Calculated properties

When HfNbCS (P-6m2, #187) is calculated with DFT-PBEsol, the lowest optical phonon at the zone centre (negative if imaginary) is 86.83 cm⁻¹.
When InAl7PAs7 (Cm) is calculated with hybrid DFT (HSE06), the calculated widest gap near the Fermi level is 2.045 eV and the calculated gap between filled and empty levels is 2.045 eV.
When the (110) surface of WAl (P4/nmm) (11.5 Å film) is calculated with rev-vdW-DF2, the density of states within about 0.2 eV of the Fermi level is 0.461 states/eV per atom.
When the (100) surface of ThCr2Si2-type TbFe2Ge2 (I4/mmm) (7.9 Å film) is calculated with BEEF-vdW, the density of states within about 0.2 eV of the Fermi level is 1.302 states/eV per atom, the spin polarisation near the Fermi level is -56.02 % and the largest spin moment on one atom is 5.631 μB.